Computed values

14H-carborundum (P3m1, No. 156) / hybrid DFT (HSE06) (remark: or more) / me* (HSE06, heaviest direction): 50 m_0
Zr6PrSb7O24 (P1, No. 1) / hybrid DFT (HSE06) (remark: or more, without spin-orbit coupling) / me* (HSE06, heaviest direction): 50 m_0
Pb3Ti2O7 (I4/mmm) / hybrid DFT (HSE06) (remark: or more) / me* (HSE06, heaviest direction): 50 m_0